Calculated properties

Q: What does r2SCAN meta-GGA give for huntite-type GdAl3B4O12?
A: The site moments (Gd) is 6.88 μB.

Q: What does r2SCAN meta-GGA give for Li2Pb9P12O40 (P-1, triclinic)?
A: The electron effective mass is 1.40 m_e.

Task: estimate the r2SCAN meta-GGA result for aluminate sodalite Al6Sr4O12Se.
Answer: electron density of states mass 0.42 m_e, effective density of conduction states at 300 K 6.7e+18 per cm³, distance to the next conduction band 1.79 eV, hole mass 30 m_e, hole density of states mass 32 m_e and effective density of valence states at 300 K 4.6e+21 per cm³

Q: What does r2SCAN+rVV10 give for C6H11NO (C2/c, monoclinic)?
A: The elastic constant (C11) is 15.4 GPa, the elastic constant (C12) is 8.3 GPa, the elastic constant (C13) is 8.6 GPa, the elastic constant (C22) is 14.6 GPa, the elastic constant (C23) is 11.1 GPa and the elastic constant (C33) is 19.2 GPa.

Task: estimate the r2SCAN meta-GGA result for Ga2ZnBa2 (C2/m, monoclinic).
Answer: states at the Fermi level per eV per atom of its element (Ba 5d) 0.73, states at the Fermi level per eV per atom of its element (Zn 3d) 0.012, states at the Fermi level per eV per atom of its element (Ga 4s) 0.028 and states at the Fermi level per eV per atom of its element (Ga 4p) 0.78

Task: estimate the r2SCAN meta-GGA result for Ir12Ba7B12 (R-3m, rhombohedral).
Answer: plasma frequency 1.61 eV, rms Fermi velocity 2.80 ×10⁵ m/s, resistivity times mean free path 57.0 ×10⁻¹⁶ Ω m², lowest plasma frequency 1.59 eV, highest plasma frequency 1.66 eV and resistivity times mean free path along best axis 48.5 ×10⁻¹⁶ Ω m²

Q: What does r2SCAN meta-GGA give for PdBaCsO3 (C2/m, monoclinic)?
A: The volume is 19 Å³/atom.

Task: estimate the r2SCAN meta-GGA result for Ba3SrPa2O9 (C2).
Answer: elastic constant (C44) 47.7 GPa, elastic constant (C55) 44.0 GPa, elastic constant (C66) 40.5 GPa, elastic constant (C15) -6.4 GPa, elastic constant (C25) -4.4 GPa and elastic constant (C35) -6.1 GPa

Task: estimate the r2SCAN+U result for BaLaMnO4 (I4mm).
Answer: log moment slope with log volume 0.14 and hydrostatic bulk modulus 115 GPa

Q: What does r2SCAN meta-GGA give for alpha-Ta2SrO6?
A: The electron mass (along b) is 0.62 m_e, the electron mass (along a) is 1.3 m_e and the electron mass (along c) is 4.7 m_e.

Task: estimate the r2SCAN meta-GGA result for Mg4In5Sn2 (P2/m).
Answer: elastic constant (C44) 17.2 GPa, elastic constant (C55) 10.2 GPa, elastic constant (C66) 16.7 GPa, elastic constant (C15) -4.5 GPa, elastic constant (C25) -4.0 GPa and elastic constant (C35) -0.8 GPa

Q: What does r2SCAN meta-GGA give for Ti12Bi15BaO48 (P1, triclinic)?
A: The electron mass (along a) is 8.3 m_e.